Computed values

Compound, Symmetry, Case, Functional, Remark, Result
RhCu2In, P4/mmm, -, BEEF-vdW, -, density of states within about 0.4 eV of the Fermi energy 0.281 states/eV per atom
O4Sc4Se4Ti, "C2/m, #12", "(100)-oriented surface, 6.6 Å slab", HSE06, doubtful: it includes the strain energy of another functional's geometry, surface formation energy 0.92 J m⁻²
Cs2NiCl5 (cesium nickel chloride), "I4mm, #107", -, PBEsol, -, electron band mass 1.88 mₑ
LaIr2Ga2 intermetallic, "I4/mmm, #139", "Pb dopant on a Ga site, sublattice concentration 1/10", r2SCAN+SOC, -, density of states within about 0.4 eV of the Fermi energy 0.439 states/eV per atom
Ti5In3 intermetallic, "Cmmm, #65", "Sn dopant on an In site (next to 4 In and 8 Ti), sublattice concentration 1/12", r2SCAN, -, substitution energy E_sub -0.08 eV
AuSbSe3Sr, "P21/m, #11", -, PET-OMAD-S (machine-learned potential), without LO-TO splitting, maximum zone-center phonon frequency (no LO-TO splitting) 197 cm⁻¹
C6NbSi2VW2, "Cm, #8", -, PET-OMAD-S (machine-learned potential), -, Voigt–Reuss–Hill shear modulus 55.69 GPa; Hill-averaged Young's modulus 153.9 GPa; max. Γ phonon freq. (computed cell) 792.1 cm⁻¹; VRH Poisson's ratio 0.382; longitudinal acoustic velocity (polycrystalline average) 6.238 km s⁻¹; transverse sound velocity v_t of the polycrystalline aggregate 2.727 km s⁻¹
LaInZnSe3 (lanthanum indium zinc selenide), "P21/m, #11", -, MACE-MPA-0 (machine-learned potential), -, enthalpy of formation -1.10 eV per atom